{"formula": "orthorhombic NaYb₂OsO₆", "sg": "Pmn2₁", "xc": "r2SCAN shifted to the HSE06 gap", "theoretical excess of the optical onset over the energy gap [eV]": 0.84, "direct-transition absorption onset at α = 10 × 10⁴ cm⁻¹ [eV]": 3.26, "optical absorption coefficient for vertical transitions at a wavelength of 589 nm [per μm]": 0.00, "ideal solar cell efficiency for a 0.5 μm thick absorber with direct absorption only [%]": 1.8}
{"formula": "monoclinic ZnNiMnTe₃", "sg": "P2₁/m", "xc": "r2SCAN+rVV10", "theoretical bandgap energy [eV]": 0.0}
{"formula": "hexagonal Hf₆IrTe₂", "sg": "P6̄2m", "xc": "r2SCAN meta-GGA", "formation enthalpy [eV/atom]": -0.6}
{"formula": "monoclinic Sr₃AuIn", "sg": "C2/m", "xc": "r2SCAN meta-GGA", "volume per atom [Å^3/atom]": 37}
{"formula": "Ni3PdO6", "sg": "R3", "xc": "r2SCAN+U shifted to the HSE06 gap", "long-wavelength refractive index": 3.33, "high-frequency dielectric constant ε∞": 11.1, "index of refraction n for 589 nm light": 3.83, "static electronic birefringence": 0.034, "589 nm birefringence": 0.035, "direct-transition absorption onset at α = 1 × 10⁴ cm⁻¹ [eV]": 1.69}
{"formula": "cubic Zr₃Al₂O", "sg": "P4₁32", "xc": "r2SCAN meta-GGA", "Bader partial charge averaged over Zr sites [e]": 0.97, "Bader partial charge averaged over Al sites [e]": -0.72, "Bader partial charge averaged over O sites [e]": -1.48}
{"formula": "tetragonal Rb₅Se₃", "sg": "I4/m", "xc": "r2SCAN+rVV10", "rubidium 4p occupation number per atom": 6.0, "occupied Rb 4p band center relative to the valence band maximum [eV]": -11.01, "selenium 4p occupation number per atom": 5.2, "occupied Se 4p band center relative to the valence band maximum [eV]": -0.73}
{"formula": "rhombohedral Na₃MnIn₃S₈", "sg": "R3̄m", "xc": "r2SCAN meta-GGA", "Bader partial charge averaged over Na sites [e]": 0.86, "Bader partial charge averaged over Mn sites [e]": 1.39, "Bader partial charge averaged over In sites [e]": 1.46, "Bader partial charge averaged over S sites [e]": -1.05}
{"formula": "orthorhombic CaCu₂ZnGa", "sg": "Imm2", "xc": "r2SCAN meta-GGA", "minimum Cu–Ga interatomic distance [Å]": 2.39, "minimum Cu–Zn interatomic distance [Å]": 2.42, "minimum Ca–Cu interatomic distance [Å]": 3.20}
{"formula": "SmTmS3", "sg": "Pnma", "xc": "r2SCAN meta-GGA", "b-axis electron effective mass [m_e]": 0.35, "c-axis electron effective mass [m_e]": 0.39, "electron effective mass along a [m_e]": 0.43}
{"formula": "tetragonal ordered BaBr₀.₅Cl₁.₅", "sg": "P4̄m2", "xc": "r2SCAN+SOC", "valence-band spin splitting [meV]": 0.00, "conduction-band spin splitting Δc [meV]": 0.00}
{"formula": "tetragonal NaAmW₂O₈", "sg": "I4̄", "xc": "r2SCAN meta-GGA", "μ_0M_s [T]": 0.44}
{"formula": "monoclinic NiPSe", "sg": "P2₁/c", "xc": "HSE06 hybrid DFT", "maximum absolute local magnetic moment on Ni (atomic-sphere integration) [μ_B]": 0.90}
{"formula": "cubic Nb₆IrSb", "sg": "Pm3̄", "xc": "r2SCAN meta-GGA", "volume per atom [Å^3/atom]": 18}
{"formula": "VAl", "sg": "Cmmm", "xc": "r2SCAN meta-GGA", "unscreened plasma energy of the conduction electrons [eV]": 3.22, "lowest bare plasma energy over all polarisations [eV]": 2.49, "energy of the lowest plasmon mode [eV]": 18.18, "solar energy absorption of an opaque layer [%]": 46, "VLT (10 nm film) [%]": 18, "hyperbolic bandwidth [eV]": 0.00}
{"formula": "monoclinic Zr₃Cu₂Ga₄", "sg": "C2/m", "xc": "r2SCAN meta-GGA", "Zr-4d N(EF) per eV per Zr atom": 0.76, "Cu-3d N(EF) per eV per Cu atom": 0.12, "Ga-4s N(EF) per eV per Ga atom": 0.008, "Ga-4p N(EF) per eV per Ga atom": 0.18}
{"formula": "rhombohedral ZnGeSe₂", "sg": "R3m", "xc": "HSE06 hybrid DFT", "theoretical bandgap energy [eV]": 1.6}
{"formula": "cubic Ba₂CaReO₆", "sg": "Fm3̄m", "xc": "HSE06 hybrid DFT", "theoretical bandgap energy [eV]": 1.1}
{"formula": "tetragonal Zr₄IrCu", "sg": "P4/mmm", "xc": "r2SCAN meta-GGA", "small-sphere absorption in water over the 400–700 nm range [μm²/μm³]": 14, "small-sphere absorption in water over the 700–1350 nm range [μm²/μm³]": 4.6}
{"formula": "monoclinic C₈H₁₂MgN₂O₈", "sg": "P2₁/c", "xc": "r2SCAN+rVV10", "energy above the convex hull [meV/atom]": 128, "E_coh [eV/atom]": 4.81, "calculated density [g/cm^3]": 1.92}
{"formula": "Nb3Fe2", "sg": "P4/mmm", "xc": "r2SCAN meta-GGA", "unscreened plasma energy of the conduction electrons [eV]": 4.70, "lowest bare plasma energy over all polarisations [eV]": 3.46, "energy of the lowest plasmon mode [eV]": 20.27, "Q_LSP (−ε′/ε″) at 633 nm": 0.07, "solar energy absorption of an opaque layer [%]": 36, "VLT (10 nm film) [%]": 19}
{"formula": "hexagonal CaPt₄Al₆", "sg": "P6̄m2", "xc": "r2SCAN meta-GGA", "reflectance at 450 nm [%]": 53, "reflectance at 550 nm [%]": 54, "reflectance at 633 nm [%]": 68, "reflectance at 650 nm [%]": 70}
{"formula": "orthorhombic Hf₄IrPt₃", "sg": "Pmm2", "case": "Mössbauer signal from 193Ir nuclei", "xc": "r2SCAN meta-GGA", "Ir isomer shift relative to Ir metal [mm/s]": 1.82}
{"formula": "GdNpO4", "sg": "P4/mmm", "xc": "r2SCAN meta-GGA", "minimum Np–O interatomic distance [Å]": 2.27, "minimum Gd–O interatomic distance [Å]": 2.37}
{"formula": "half-Heusler LiAlSn", "xc": "r2SCAN meta-GGA", "minimum Al–Sn interatomic distance [Å]": 2.78, "minimum Li–Sn interatomic distance [Å]": 2.78}
{"formula": "Mg30FeVO32", "sg": "P4/mmm", "xc": "r2SCAN+U", "iron 3d occupation number per atom": 6.2, "occupied Fe 3d band center relative to the valence band maximum [eV]": -4.44, "vanadium 3d occupation number per atom": 3.6, "occupied V 3d band center relative to the valence band maximum [eV]": -1.07, "oxygen 2p occupation number per atom": 5.5, "occupied O 2p band center relative to the valence band maximum [eV]": -4.92}
{"formula": "cubic Ru₂CrGa", "sg": "Fm3̄m", "xc": "r2SCAN meta-GGA", "volume per atom [Å^3/atom]": 13}
{"formula": "orthorhombic Sr₂Mg₅Ga₃", "sg": "Cmc2₁", "xc": "r2SCAN meta-GGA", "Bader partial charge averaged over Sr sites [e]": 1.25, "Bader partial charge averaged over Mg sites [e]": 1.17, "Bader partial charge averaged over Ga sites [e]": -2.78}
{"formula": "trigonal TlBiMnF₆", "sg": "P3̄1c", "xc": "r2SCAN+U", "magnetic moment at the Mn site [μ_B]": 4.27}
{"formula": "hexagonal Ca₂Cu₃Ga₆", "sg": "P6̄2m", "xc": "r2SCAN meta-GGA", "G [GPa]": 36.5, "Young's modulus (Y) [GPa]": 94.0, "Poisson coefficient": 0.29, "calculated density [g/cm^3]": 5.75, "bulk modulus (K) [GPa]": 73.5, "universal anisotropy index A^U": 0.03}
{"formula": "orthorhombic Y₃Ir₂PtIn₂Sn", "sg": "Amm2", "xc": "r2SCAN meta-GGA", "interband imaginary permittivity ε″ at 0.5 eV": 45, "interband imaginary permittivity ε″ at 0.75 eV": 28, "interband imaginary permittivity ε″ at 1 eV": 30, "interband imaginary permittivity ε″ at 1.25 eV": 22, "interband imaginary permittivity ε″ at 1.5 eV": 21, "interband imaginary permittivity ε″ at 2 eV": 14}
{"formula": "tetragonal Li₂UPuF₈", "sg": "I4̄", "xc": "r2SCAN+U", "fully spin-polarised energy range at the top of the valence band [eV]": 1.51, "E_CBM(opposite spin) − E_CBM [eV]": 1.62}